DFT results

With r2SCAN, we obtain for TaBa₃Li₂O₆ (P3̄m1) an absorption of a small sphere in water (400 to 700 nm) of 2.4 μm²/μm³ and an absorption of a small sphere in water (700 to 1350 nm) of 3.0 μm²/μm³.
Calculations on CH₂ClHgN₅ (P2₁/c) with r2SCAN+rVV10 yield a nearest neighbours (N–H) of 1.01 Å, a nearest neighbours (N–N) of 1.27 Å, a nearest neighbours (C–N) of 1.33 Å, a nearest neighbours (Hg–N) of 2.11 Å and a nearest neighbours (H–Cl) of 2.32 Å.
Calculations on Te₃Se (C2/m) with r2SCAN+rVV10 yield an elastic constant (C44) of 27.7 GPa, an elastic constant (C55) of 12.2 GPa, an elastic constant (C66) of 10.4 GPa, an elastic constant (C15) of -0.7 GPa, an elastic constant (C25) of 19.3 GPa and an elastic constant (C35) of 16.5 GPa.
With r2SCAN, we obtain for MnPd5Sn (P4/mmm) a reflectance (450 nm) of 59 %, a reflectance (550 nm) of 59 %, a reflectance (633 nm) of 59 % and a reflectance (650 nm) of 59 %.